Calculated properties

PBE gives a neutral gold antisite on the indium site (AuIn) in Au$_{2}$Ga$_{2}$In in P6$_{3}$/mmc (30-atom supercell, elemental reference states) a defect formation enthalpy ΔH$_{f}$ of 0.65 eV.